First-principles data

Ca2Pt3PdGe4 (calcium platinum palladium germanide) (C222, no. 21), Bi atom occupying a Ge lattice site (BiGe) (site 2 of 3), substituted fraction x = 1/12
functional: r²SCAN
substitution energy: 1.19 eV

C40 moly disilicide, Cd atom occupying a Si lattice site (CdSi), substituted fraction x = 1/18
functional: DFT-LDA
remark: doubtful: it includes the strain energy of another functional's geometry
substitution energy: 2.10 eV

AuF2 (Cmce), Zn substituting for Au, 1 in 8
functional: PET-OMat-S (machine-learned potential)
remark: doubtful: it includes the strain energy of another functional's geometry
substitution energy: -3.34 eV

Y4ScAs5 (yttrium scandium arsenide) (I4/m, no. 87), Hf atom occupying a Sc lattice site (HfSc), substituted fraction x = 1/4
functional: PET-OMAD-S (machine-learned potential)
substitution energy: 0.52 eV

HgAg2GeSe2Te2 (C2, no. 5), Cu atom occupying a Hg lattice site (CuHg), substituted fraction x = 1/4
functional: GGA-PBEsol
remark: doubtful: it includes the strain energy of another functional's geometry
substitution energy: 0.42 eV

Ca2MnNi3As4 (C222), P substituting for As (site 1 of 3), 1 in 12
functional: DFT-LDA
remark: doubtful: it includes the strain energy of another functional's geometry
substitution energy: -0.45 eV

CuAu-ordered copper aluminum selenide, Pb atom occupying a Cu lattice site (PbCu), substituted fraction x = 1/8
functional: r²SCAN+D3(BJ)
substitution energy: 1.84 eV

TiAl2 (I41/amd), Zn substituting for Ti, 1 in 8
functional: PET-OMat-S (machine-learned potential)
substitution energy: 1.61 eV

beta-arsenic tritelluride (#166), Br substitutional on As, 1 out of 14
functional: HSE06+D3(BJ)
remark: doubtful: it includes the strain energy of another functional's geometry
substitution energy: 1.07 eV

monoclinic indium digermanate, Li atom occupying an In lattice site (LiIn), substituted fraction x = 1/6
functional: r²SCAN
substitution energy: 4.62 eV

Pt9ZnIn2 (P4/mmm), Ag substituting for In, 1 in 4
functional: r²SCAN+SOC
remark: doubtful: it includes the strain energy of another functional's geometry
substitution energy: 1.89 eV

SnGe11 (tin germanide) (P31m, no. 157), Sb atom occupying a Ge lattice site (SbGe) (site 3 of 5), substituted fraction x = 1/66
functional: r²SCAN
remark: doubtful
substitution energy: 0.54 eV

Ti-Pd compound Ti2Pd3 (C2/m, no. 12), Cd atom occupying a Ti lattice site (CdTi), substituted fraction x = 1/12
functional: r²SCAN+D3(BJ)-ATM
remark: doubtful: it includes the strain energy of another functional's geometry
substitution energy: 0.44 eV

Ta-Pd compound TaPd7 (C2/m, no. 12), Li atom occupying a Pd lattice site (LiPd) (next to 8 Pd and 4 Ta), substituted fraction x = 1/28
functional: PET-MAD-S 1.6 (machine-learned potential)
substitution energy: 0.22 eV

Sn3Ge5SeTe7 (P1), S substituting for Te (site 2 of 7), 1 in 14
functional: DFT-LDA
substitution energy: -0.30 eV

ZnSiO3 (zinc metasilicate) (R3m, no. 160), In atom occupying a Zn lattice site (InZn), substituted fraction x = 1/7
functional: MACE-MPA-0 (machine-learned potential)
substitution energy: 0.27 eV

Ti2CrIr (Fm-3m), Rh substituting for Ir, 1 in 8
functional: GGA-PBEsol
substitution energy: 0.54 eV

Sc4ZrN4 (I4/m), Bi substituting for Sc, 1 in 16
functional: GGA-PBEsol
substitution energy: 6.33 eV

1T-TiS2 (P-3m1), Sn substituting for Ti, 1 in 9
functional: r²SCAN+D3(BJ)
substitution energy: 3.69 eV

Zn3Cd4S4Se3 (R3m, no. 160), P atom occupying a S lattice site (PS) (site 3 of 4), substituted fraction x = 1/12
functional: r²SCAN
substitution energy: 2.63 eV

CsLaTe2 (cesium lanthanum telluride) (R3m, no. 160), S atom occupying a Te lattice site (STe) (site 1 of 2), substituted fraction x = 1/14
functional: PET-OMat-S (machine-learned potential)
substitution energy: -0.64 eV

half-Heusler ZrPdGe (F-43m), Nb substituting for Zr, 1 in 8
functional: MS2
remark: doubtful: it includes the strain energy of another functional's geometry
substitution energy: 1.89 eV

TaMnGe (tantalum manganese germanide) (P-62m, no. 189), Zr atom occupying a Ta lattice site (ZrTa), substituted fraction x = 1/9
functional: r²SCAN
remark: doubtful: it includes the strain energy of another functional's geometry
substitution energy: -1.39 eV

BaSr2AlO4F (I4/mcm), Bi substituting for Sr, 1 in 8
functional: HSE
substitution energy: 6.32 eV

RbK2I3 (rubidium potassium iodide) (Immm, no. 71), Sr atom occupying a K lattice site (SrK), substituted fraction x = 1/10
functional: GGA-PBEsol
remark: doubtful: it relaxed to a cell whose proportions differ from the given one's by over 8%
substitution energy: 1.05 eV

Ba-Mg-Zn compound Ba2Mg3Zn (R-3m, no. 166), In atom occupying a Mg lattice site (InMg), substituted fraction x = 1/12
functional: HSE
remark: doubtful: it includes the strain energy of another functional's geometry
substitution energy: -0.93 eV

Bi2Si2O7 (C2/m), Sn substituting for Si, 1 in 6
functional: r²SCAN
substitution energy: 4.89 eV

NbIn (I4/mmm), Pb substituting for In, 1 in 12
functional: HSE
remark: doubtful: the cells may differ in a second way, such as a distortion that only some of them made, so their differences needn't come from the stated change
substitution energy: 0.25 eV

AlN (Fm-3m), As substituting for Al, 1 in 27
functional: OFR2
substitution energy: 6.54 eV

KP2BiSe6 (P2_1, no. 4), Ge atom occupying a Bi lattice site (GeBi), substituted fraction x = 1/4
functional: r²SCAN+rVV10
remark: doubtful: it includes the strain energy of another functional's geometry
substitution energy: 1.68 eV

VSn2PtSe8 (vanadium tin platinum selenide) (P2/m, no. 10), N atom occupying a Se lattice site (N_Se) (next to 1 Pt and 2 Sn), substituted fraction x = 1/16
functional: MACE-MPA-0 (machine-learned potential)
remark: doubtful: it includes the strain energy of another functional's geometry
substitution energy: 2.30 eV

Zr-Pt compound Zr3Pt5 (P4/mmm, no. 123), Ti atom occupying a Zr lattice site (TiZr) (14-fold site), substituted fraction x = 1/12
functional: GGA-PBEsol
substitution energy: 0.43 eV